Within rev-vdW-DF2 on r2SCAN+rVV10 geometries, the reaction Si-O + H2S → Si-SH + H-O of one molecule with one Si-O bond in La2Si2O7 glass (for one 1.61 Å Si–O bond chosen for a low-energy transition state, attacked Si bonded to 4 O, leaving O bonded to 1 Si and 2 La at 99° and 109° to that bond) (remark: not checked against measurements; a learned potential made the glass; other bonds change too; the search is unsure in glasses with a metal) is found to have an energy of the molecule beside the bond before it reacts (relative to the free gas and the empty glass) of 1.17 eV.

Within HSE06 on r2SCAN geometries, Mo interstitial in a-Sc2O3 (in charge state 0, mean value across supercells) (remark: not checked against measurements; a learned potential made the glass; a lower path may be missing) is found to have a barrier to migrate 10 Å from its lowest site of 2.50 eV.

Ba,Ta-codoped polar orthorhombic HfO2 (Pca2₁) with 6.25% Ba and 12.5% Ta on the cation sites (σ = 0, one Hf26Ta4Ba2O64 SQS supercell, coherent polarization reversal with polar/spacer layer exchange) was studied in r2SCAN+rVV10, where its mean travel of the anions relative to the cations equals 0.539 Å and its effective charge of an anion over its travel equals -1.92 e.

Within PBEsol on r2SCAN geometries, a Cd interstitial defect (Cd(i)) in dititanium nitride (Ti2N) (space group No. 136) (remark: not checked against measurements) is found to have a solution energy (against bulk Cd) of 6.14 eV.

Within hybrid DFT (HSE06), a Nb dopant on a Hf site next to a Sr dopant on a Hf site (NbHf–SrHf) in monoclinic hafnium dioxide (charge -2, spin 1/2, about C1 symmetry, nucleus: Sr with 7 O at 2.29 to 2.47 Å, part of the defect, 3.31 Å from the atom with the most spin) (remark: the isotropic part lacks core polarization) is found to have a principal ⁸⁷Sr hyperfine value (smallest in size) of -0.03 MHz, a principal ⁸⁷Sr hyperfine value (middle in size) of -0.05 MHz and a principal ⁸⁷Sr hyperfine value (largest in size) of -0.35 MHz.

Atomic site-swapping disorder in Y-Al compound YAl (space group No. 63) (chemical long-range order 0.75 on a scale from 0 for random to 1 for ordered) was studied in DFT-PBEsol (remark: even the perfect host changes shape in PBEsol, so it may not keep this structure; the lattice partly rebuilt itself on relaxing; a cell changed shape, which a film might not allow), where its shortest distance from Al to the nearest Al equals 2.53 Å, its shortest distance from Al to the nearest Y equals 2.84 Å and its shortest distance from Y to the nearest Y equals 2.98 Å.

the ligand redistribution ScBr3(g) + BCl3(g) → ScBr2Cl(g) + BBrCl2(g) was studied in collision-limit rate theory on ωB97M-V//ωB97X-D3(BJ) (remark: not checked against measurements; no saddle was found, and the real rate may be far lower), where its log10 of an upper bound on the reaction probability per collision (100 °C, high-pressure limit) equals -0.7, its log10 of an upper bound on the reaction probability per collision (200 °C, high-pressure limit) equals -0.5, its log10 of an upper bound on the reaction probability per collision (300 °C, high-pressure limit) equals -0.3 and its log10 of an upper bound on the reaction probability per collision (400 °C, high-pressure limit) equals -0.2.

Within optB86b-vdW on r2SCAN geometries, Li on Si's site in ZrSi2 (space group Cmcm) (the lowest of the inequivalent sites) (remark: not checked against measurements) is found to have a solution energy (against bulk Li and bulk Si) of 0.39 eV.

Within DFT (r2SCAN), an O atom (neighbours Ga at 1.87 Å (which has 3 O), In at 2.14 Å (5 O), In at 2.25 Å (5 O), In at 2.33 Å (6 O); 2.59 Å from the defect) at an O vacancy (charge +1; the missing O was bonded to 2 In and 1 Ga; nearest metals Ga at 1.8 Å, In at 2.1 Å, In at 2.3 Å, In at 3.2 Å and Ga at 3.3 Å) in non-crystalline In-Ga oxide of metal composition In:Ga = 2:1 (remark: a learned potential made the glass; the structure isn't a minimum in HSE06; it may ionize in a larger cell; this form is never the stable one in HSE06) is found to have a net s spin on the atom (in its PAW sphere) of 0.007 electrons and a net p spin on the atom (in its PAW sphere) of 0.046 electrons.

Ir on Al's site in wurtzite AlN (space group P63mc) (charge +1, spin 1/2, about C1 symmetry, nucleus: Al with 4 N at 1.87 to 1.88 Å, 3.25 Å from the atom with the most spin) was studied in PBEsol on HSE06 geometries, where its net spin on the atom (in its Voronoi cell) equals 0.018 electrons.

A Si atom (bonded to 3 O at 1.59 to 1.62 Å and 1 N at 1.70 Å; bonded to the added O; 1.1 Å into the amorphous Si4O5N2 from the interface) at interstitial O (charge 0; 0.5 Å into the Si from the interface) in a stack of Si4O5N2-covered Si(001) was studied in r2SCAN ΔSCF on HSE06 geometries (remark: atoms' shifts narrowly missed their lab check; one small model of the interface; the frozen core made Si's shifts 12% too large in test molecules; includes this model's interface dipole), where its core-level Si 2p binding-energy shift (relative to the mean line inside the Si without the defect) equals 2.85 eV.

Within RPBE//rev-vdW-DF2, an adlayer of acac on Pt(111) (1.69 nm² cell, acac: acetylacetonate) (remark: not checked against measurements) is found to have a mean formation energy per adsorbate (0.6 per nm², against CH4(g), H2O(g) and H2(g)) of 7.19 eV, a mean formation energy per adsorbate (1.2 per nm², against CH4(g), H2O(g) and H2(g)) of 7.24 eV, a mean formation energy per adsorbate (1.8 per nm², against CH4(g), H2O(g) and H2(g)) of 7.29 eV, a mean formation energy per adsorbate (2.4 per nm², against CH4(g), H2O(g) and H2(g)) of 7.42 eV, a mean formation energy per adsorbate (3.0 per nm², against CH4(g), H2O(g) and H2(g)) of 7.46 eV and a mean formation energy per adsorbate (3.5 per nm², against CH4(g), H2O(g) and H2(g)) of 7.67 eV.

The reaction Si-C + CH3OH → Si-OCH3 + H-C of one molecule with one Si-C bond in amorphous Si40C44H60 (SiC:H, [H] = 42 at.%) (one scissile bond of 1.88 Å picked for a low-energy TS, attacked Si centre bearing 4 C, departing C bearing 4 Si at 85°, 119° and 137° to the scissile bond) was studied in r2SCAN+rVV10 (remark: barely checked against measurements; the glass is a bond-switching model; other bonds change too; probably about 0.2 eV too low, to judge by coupled cluster on molecules; the attacked bond doesn't fully break), where its transition-state energy (relative to the free gas and the empty glass) equals 1.10 eV and its activation barrier (from the molecule's lowest state beside the bond) equals 1.38 eV.

The band of the Si-H stretch of SiH bonded to Ge and two Si (one mode per cell) at the reacting site after the step Ge2H6(g) → Ge2H5* + H* (at the two atoms of one dimer (bare Si and bare Ge)) on clean Si(001)-(2×1) surface (cell area 2.4 nm²) was studied in DFT-PBEsol (remark: not checked against measurements; the product may have lower forms), where its infrared intensity (per cell, field normal to the surface) equals 11 km/mol.

Within optB88-vdW//rev-vdW-DF2, the surface reaction HCHO* → CH2* + O* over Ir(111) at a Me-amd coverage of 2.5 per nm² (1.61 nm² cell, Me-amd: N,N'-dimethylacetamidinate) (remark: not checked against measurements) is found to have a reaction energy (each species adsorbed separately) of 0.00 eV.

Within HISS, V_Si near the SiO2/Si0.75Ge0.25(001) interface (Si0.75Ge0.25 strain-relaxed) (3.8 Å into Si0.75Ge0.25 from interface 1, local environment 1 Ge + 3 Si) (remark: one site in one model; shallow levels aren't counted; includes a wider rearrangement of the stack; the defect moves or rebonds away from this site) is found to have a stable charge across the gap of Si0.75Ge0.25 of 0.00 e.